DFT results

At the r2SCAN level, AcLaS4 (Cm) shows a m_e* of 0.62 m₀. At the PET-OMat-S (machine-learned potential) level, Y3PdIn2Al3 (P-62m) shows a c44 of 66.38 GPa, a Poisson's ratio ν_H in the Hill approximation of 0.226, a longitudinal wave velocity of the polycrystalline aggregate of 4.964 km s⁻¹, a v_t (polycrystal) of 2.954 km s⁻¹ and a Debye temperature (elastic) of 346.6 K. According to HSE06, the neutral N interstitial (N_{i}) in Ti5Si (R32, #155) (24-atom supercell) has a D(E) averaged from about 0.4 eV below to about 0.4 eV above E_F of 0.553 states/eV per atom. According to EV93, Pb2SnSTeSe (Cm, #8) has a calculated electronic band gap of 0.4 eV. At the r2SCAN level, MoCu (P4/mmm, #123) shows a V/N of 14 Å³/atom. At the HISS level, the (110) NbRhAu surface (I4mm, #107) (9.5 Å slab) shows a D(E) averaged from about 0.2 eV below to about 0.2 eV above E_F of 0.358 states/eV per atom. According to r²SCAN+D3(BJ)-ATM, the (11-20) surface of SrRh2O6 (P-31m) (10.4 Å film) has a net spin moment of 0.2 μB per atom. At the HSE06+D3(BJ) level, Te replacing Se (Te_{Se}) (site 1 of 3) in Sn2PtS3Se3 (P3m1, #156) (1-in-12 replacement) shows a calculated largest eigenvalue gap in the neighborhood of the Fermi level of 0.626 eV and a calculated E_LUMO − E_HOMO of 0.626 eV. At the HSE06 level, Hf5Ti3Ru2 (P1, #1) (remark: doubtful: it includes the strain energy of another functional's geometry) shows an E_form of -0.3 eV per atom. According to PBEsol+DMFT, NiCu (R-3m, #166) has a highest long-lived on-site d-electron moment in the paramagnetic (PM) phase of 0.308 Bohr magnetons and a largest instantaneous d-shell moment m_inst of 1.029 Bohr magnetons. At the PBEsol level, TaVCo10Cu4 (Cmmm) (remark: doubtful) shows a V/N of 11 Å³/atom. At the PBEsol level, NdOBr (P4/nmm, #129) shows a net spin moment of 1.0 μB per atom.